First-principles data

According to r²SCAN, a Na atom occupying a Si lattice site in hafnon (hafnium silicate) has a net atomic charge of Na from Bader analysis, defect charge state +3 of 0.87 e, a net atomic charge of Na from Bader analysis, defect charge state +2 of 0.85 e, a net atomic charge of Na from Bader analysis, defect charge state 0 of 0.85 e, a net atomic charge of Na from Bader analysis, defect charge state -2 of 0.86 e and a net atomic charge of Na from Bader analysis, defect charge state -3 of 0.84 e.